DFT results

r2SCAN meta-GGA gives orthorhombic Al9Au2Sr3 [Immm] a DOS at EF of 0.35 per eV per atom.
r2SCAN meta-GGA gives Ba2Mg2Ga [C2/c] an imaginary part of the dielectric constant due to interband transitions at 0.5 eV of 40, an imaginary part of the dielectric constant due to interband transitions at 0.75 eV of 34, an imaginary part of the dielectric constant due to interband transitions at 1 eV of 35, an imaginary part of the dielectric constant due to interband transitions at 1.25 eV of 28, an imaginary part of the dielectric constant due to interband transitions at 1.5 eV of 23 and an imaginary part of the dielectric constant due to interband transitions at 2 eV of 17.
r2SCAN meta-GGA gives La2Pd4Ga3 [Cmce] a hyperbolic spectral bandwidth Δ(ħω) of 0.00 eV and a ⟨ε2^inter⟩ (800–2500 nm) of 43.
r2SCAN meta-GGA predicts that tetragonal AgPd2Pt9 [P4/mmm] (remark: metallic, and in good metals electrons carry most of the heat) has a K/G of 3.71, a longitudinal sound velocity of 4.16 km s⁻¹, a shear sound velocity of 1.85 km s⁻¹, an average sound velocity of 2.09 km s⁻¹, a θ_Debye of 251 K and a minimum lattice thermal conductivity of 0.71 W/m·K.
r2SCAN meta-GGA predicts that Ba2SrU3N8 [R3m] has a calculated E_gap of 1.4 eV.
r2SCAN meta-GGA predicts that monoclinic Al2Eu3P4 [C2/c] has a Eu 5d electron count per atom (filled states) of 1.4, a Eu 4f electron count per atom (filled states) of 6.9, a normalized first moment of the occupied Eu 4f projected density of states about EF of -0.38 eV, an Al 3p electron count per atom (filled states) of 1.8, a P 3p electron count per atom (filled states) of 3.9 and a normalized first moment of the occupied P 3p projected density of states about EF of -3.30 eV.
r2SCAN meta-GGA gives rhombohedral Co3RhTi4 [R-3m] a CIELAB lightness of 76, an a* coordinate in CIELAB color space of 0.00, a CIELAB yellow-blue coordinate b* of -3 and a chroma C* of 4.
r2SCAN meta-GGA predicts that monoclinic GeSc8Te3 [Pm] has a N(EF) with SOC of 0.56 per eV per atom.
r2SCAN meta-GGA predicts that tetragonal AlCo6Si [P4/mmm] has a Co 3d electron count per atom (filled states) of 7.8, a normalized first moment of the occupied Co 3d projected density of states about EF of -2.76 eV, an Al 3p electron count per atom (filled states) of 2.7, a normalized first moment of the occupied Al 3p projected density of states about EF of -4.20 eV, a Si 3p electron count per atom (filled states) of 3.2 and a normalized first moment of the occupied Si 3p projected density of states about EF of -4.91 eV.
r2SCAN+rVV10 predicts that hexagonal La10Sb3Te3 [P-62m] has a C_abs/V of a small sphere in water (400–700 nm) of 20 μm²/μm³ and a C_abs/V of a small sphere in water (700–1350 nm) of 8.4 μm²/μm³.
r2SCAN+U predicts that triclinic Ni15O28 [P1] has an elastic tensor component C11 of 146 GPa, an elastic tensor component C12 of 83.9 GPa, an elastic tensor component C13 of 57.3 GPa, an elastic tensor component C22 of 101 GPa, an elastic tensor component C23 of 45.6 GPa and an elastic tensor component C33 of 331 GPa.
r2SCAN+rVV10 predicts that monoclinic Hg2Te3Zn [Cc] has a Te 5p electron count per atom (filled states) of 4.9 and a band center ε_5p − E_VBM of occupied Te states of -2.50 eV.
r2SCAN meta-GGA gives monoclinic Ag2AlSr8 [Cm] a main component Vzz of the EFG tensor at Ag of 2.44 ×10²¹ V/m², an Ag quadrupolar asymmetry parameter ηQ of 0.70, a main component Vzz of the EFG tensor at Al of 1.46 ×10²¹ V/m², an Al quadrupolar asymmetry parameter ηQ of 0.03, an absolute value of eQV_zz/h at the aluminum nucleus of 5.19 MHz and a highest pure quadrupole resonance frequency of aluminum of 1.56 MHz.
r2SCAN meta-GGA predicts that hexagonal Al3ScY5 [P-62m] has an Y 4d electron count per atom (filled states) of 2.1, a normalized first moment of the occupied Y 4d projected density of states about EF of -1.42 eV, a Sc 3d electron count per atom (filled states) of 1.7, a normalized first moment of the occupied Sc 3d projected density of states about EF of -0.98 eV, an Al 3p electron count per atom (filled states) of 2.5 and a normalized first moment of the occupied Al 3p projected density of states about EF of -1.58 eV.
r2SCAN meta-GGA gives tetragonal Ga2Ir3Nb [P4/mmm] a C_abs/V of a small sphere in water (400–700 nm) of 12 μm²/μm³ and a C_abs/V of a small sphere in water (700–1350 nm) of 6.9 μm²/μm³.
r2SCAN+rVV10 gives monoclinic C14H8N6O2 [P21/c] a conduction-band density-of-states effective mass of 5.3 m₀, an effective DOS Nc (T = 300 K) of 3e+20 per cm³, a CB1–CB2 separation of 0.00 eV, a hole effective mass of 8.4 m₀, a hole DOS effective mass of 12 m₀ and a hole effective density of states (Nv) at room temperature of 1.1e+21 per cm³.